## gas-phase dissociation TeCl(OMe) → TeCl + OCH3
PBE0-D3(BJ)//ωB97X-D3(BJ) results
remark: not checked against measurements
energy required to break the bond at T = 0 K: 2.07 eV

## amorphous phase of In-Ga-Zn-O with 1:4:1 cation stoichiometry, O atom (of a hydroxyl; neighbours Ga at 1.86 Å (which has 4 O), Zn at 1.93 Å (4 O); H at 0.994 Å; 0.99 Å from the defect) at interstitial H (charge -1; as a hydroxyl; nearest metals Ga at 2.4 Å, Zn at 2.6 Å, In at 2.8 Å, In at 2.9 Å and Ga at 3.2 Å)
r²SCAN results
remark: such values missed their lab check; a learned potential made the glass; metals trap two of the electrons, and in HSE06 such forms are almost never as stable as charge +1
nuclear quadrupole coupling constant C_Q of ¹⁷O: 6.41 MHz
η (EFG): 0.39

## Pd(111) substrate with a pseudomorphic Fe coating
r²SCAN+rVV10 results
lower in-plane principal strain of the pseudomorphic layer, reference its own bcc (110) (tensile +): -3.6 %
most tensile principal misfit strain, measured from its own bcc (110) (compression negative): 18.0 %
ε∥ relative to fcc (111) at the same atomic volume (+ tensile, − compressive): 8.2 %

## gas-phase dissociative ionization e⁻ + IrCp(N2) → Ir(N2) + Cp⁺ + 2 e⁻
ωB97M-V//ωB97X-D3(BJ) results
remark: not checked against measurements
reaction threshold energy from thermochemistry at 0 K: 11.78 eV